When a two-dimensional crystal of Cr2I2ClBr3 is calculated with MS2 (remark: doubtful: the cell and its end members may not have kept one structure), the energy of mixing from Cr2Cl3Br3 and Cr2I3Br3 as such sheets is 0.788 meV/atom.